Ru2Si in #62 by GGA-PBEsol -> average volume per atom 12.9 Å³/atom
Rh2Co5 in #166 by SevenNet-l3i5 (machine-learned potential) -> average volume per atom 11.9 Å³/atom
Li2NbVSe4 in #187 by SevenNet-0 (machine-learned potential) -> average volume per atom 18.0 Å³/atom
CsBaTeF in #129 by SevenNet-0 (machine-learned potential) (remark: doubtful: it relaxed to a cell whose proportions differ from the given one's by over 8%) -> average volume per atom 35.1 Å³/atom
In5NAs3Sb in #8 by GGA-PBEsol -> average volume per atom 26.7 Å³/atom
RbGeH3 (germylrubidium) in #11 by PET-OMat-S+D3(BJ) (machine-learned potential) -> average volume per atom 18.2 Å³/atom
Ba2Sr3SnS6 in #5 by SOGGA -> average volume per atom 27.7 Å³/atom
TaW2 in P21/m by N12 -> average volume per atom 16.3 Å³/atom
SrPdAs in #63 by GGA-PBEsol -> average volume per atom 23.1 Å³/atom
MgAg2GeO4 in I-4 by SevenNet-0 (machine-learned potential) -> average volume per atom 14.3 Å³/atom
MoRuAl4 in Cmmm by r2SCAN meta-GGA -> average volume per atom 14.4 Å³/atom
TiOsRuSi in #216 by GGA-PBEsol -> average volume per atom 13.2 Å³/atom
Y3Ge4 in #63 by PET-MAD-S 1.6 (machine-learned potential) -> average volume per atom 22.3 Å³/atom
Cs2LiAgCl4 in #99 by rVV10 -> average volume per atom 29.6 Å³/atom
MgGeAsP in I212121 by HSE06 hybrid DFT -> average volume per atom 23.2 Å³/atom
ordered In0.75Ga0.25P0.25Sb0.75 in #8 by SevenNet-l3i5 (machine-learned potential) -> average volume per atom 32.0 Å³/atom